Within transition-state theory on optB88-vdW//r2SCAN+rVV10 (no better than guessing on published processes), the initial uptake of MoCl5 after the inhibitor 1,3-dimethylimidazol-2-ylidene (100 Pa; a layer with a one-molecule gap in each cell wherever it stays) on clean (110) surface of molybdenum in comparison with amorphous SiO2 bearing 4.1 OH per square nanometer (precursor gas at 10 Pa) (remark: r2SCAN+rVV10 missed its lab check on sticking probabilities; first steps on ideal surfaces, not a film's selectivity; one patch of a glass that a learned potential made; the slab has a lower form; this approach missed its lab check on selectivity; uptake on Mo(110) may be too high; uptake on SiO2 may be too low) is found to have a log10 of the uptake rate on Mo(110) over that on SiO2 (250 °C) of 0.0, a log10 of the uptake rate on Mo(110) over that on SiO2 (400 °C) of 0.4 and a log10 of the uptake rate on Mo(110) over that on SiO2 (550 °C) of 1.0.